First-principles data

Within DFT (r2SCAN), a H–Mg defect pair (H_i–Mg_Al) in corundum (aluminium oxide) (charge +2, C1 symmetry, local vibrational mode: the 3rd highest of 3, a bend or wag of H across its bond to O) is found to have an isotope shift of the harmonic wavenumber (¹⁸O in place of ¹⁶O at an O 1.00 Å from the defect's H) of -3.0 cm-1.